Calculated properties

tetragonal LiYO2 (I4_1/amd)
functional: DFT (PBEsol)
remark: doubtful
transverse sound velocity vt of the polycrystalline aggregate: 3.458 km s⁻¹
Debye temperature from elastic wave velocities: 494.7 K

monoclinic ordered Ge0.25Si0.75O2 (C2/m), -0.75% biaxial strain in the (100) plane
functional: DFT (PBEsol)
volume per atom: 8.2 A^3/atom